Computed values

With PET-MAD corrected by r2SCAN+rVV10, by classical dynamics, we obtain for WNa₅SbSe₈ [Fdd2] an Ea for Na diffusion (2% Na-site vacancies, DFT-corrected MLIP-MD) of 0.23 eV, a log10 of the Na tracer diffusion coefficient (or its upper bound) at 600 K with 2% Na vacancies, from MD with a DFT-corrected potential of -5.35 cm²/s and a log₁₀ σ_Na (ionic, 600 K, 2% of Na sites vacant, value or upper limit) of -0.36 log₁₀ of S/cm.
Calculations on Na7O2(PO4) [P21] (element: Na, temperature: 600, vacancies: 2) with PET-MAD corrected by r2SCAN, by classical dynamics (remark: the mean slope of a curved Arrhenius plot) yield an Ea for Na diffusion (2% Na-site vacancies, DFT-corrected MLIP-MD) of 0.52 eV.
With PET-MAD corrected by r2SCAN, by classical dynamics, we obtain for WTa₂Na₂S₆ [Cmc2₁] (element: Na, temperature: 600, vacancies: 2) (remark: from a line fitted to a curved Arrhenius plot) an Ea for Na diffusion (2% Na-site vacancies, DFT-corrected MLIP-MD) of 0.16 eV.
Calculations on TiCrNaO₄ [P2₁/m] with PET-OMat corrected by r2SCAN, by classical dynamics (remark: the mean slope of a curved Arrhenius plot) yield an Ea for Na diffusion (2% Na-site vacancies, DFT-corrected MLIP-MD) of 0.36 eV.
With PET-OMat corrected by r2SCAN, by classical dynamics, we obtain for Na₂₂Sb₇S₃₁ [P2] an Ea for Na diffusion (2% Na-site vacancies, DFT-corrected MLIP-MD) of 0.16 eV, a log10 of the Na tracer diffusion coefficient (or its upper bound) at 600 K with 2% Na vacancies, from MD with a DFT-corrected potential of -5.02 cm²/s and a log₁₀ σ_Na (ionic, 600 K, 2% of Na sites vacant, value or upper limit) of -0.03 log₁₀ of S/cm.